Simulation summary

At the DFT (LDA) level, BaGa4Si4Sr3 (P-6m2) (remark: doubtful: it includes the strain energy of another functional's geometry) shows a ΔHf of -0.6 eV atom⁻¹. According to DFT (r2SCAN), AgHgMg2Zn2 (C2/m) has a mean atomic volume of 18 Å³/atom. According to GFN1-xTB (tight binding), Al3PAs2 (Imm2) (-3% biaxial strain in the (001) plane) has a mean atomic volume of 21 Å³/atom. According to DFT (PBEsol), Cu4Ti3 (I4/mmm) (+2% biaxial strain in the (001) plane, other dimensions held) (remark: without LO-TO splitting) has a top zone-centre optical mode of 305 1/cm. According to B3LYP+SOC, Br8HfZr (P2) has a computed lowest direct band-gap energy E_dir of 4.370 eV. At the MN12-SX level, HfMoSe3Te (P3m1) shows a computed electronic band gap of 0.0 eV. According to MACE-MPA-0 (machine-learned potential), CdMgS2 (P-4m2) has a mean atomic volume of 25 Å³/atom. At the hybrid DFT (HSE06) level, InLiSe4Zn2 (I-42m) shows a mean atomic volume of 25 Å³/atom. According to evGW0@PBEsol, Al5As4Sb (R3m) (on the lattice of Ga5As4Sb) has a computed electronic band gap of 1.3 eV. According to DFT (r2SCAN), silicon diselenide (Ibam) has a mean atomic volume of 30 Å³/atom. According to DFT (LDA), AuIr4Ni (P4/mmm) has a softest optical mode frequency at q = 0 (negative if unstable) of 63.03 1/cm. At the hybrid DFT (HSE06) level, Cd4STe4Zn (R3m) (-1.5% biaxial strain in the (11-20) plane, other dimensions held) (remark: without LO-TO splitting) shows a top zone-centre optical mode of 281 1/cm.